DFT results

Ge3 Hf1 P1 Rh6 (P-6m2) by r²SCAN -> universal anisotropic index 0.15
Ga1 Mg1 Zn3 (P2_1/m) by r²SCAN -> universal anisotropic index 7.6
Al2 Co1 Mn2 Ni2 Pt1 (P-4m2) by r²SCAN -> universal anisotropic index 1.8
Ni2PdCu (P4/mmm) by r²SCAN -> universal anisotropic index 1.0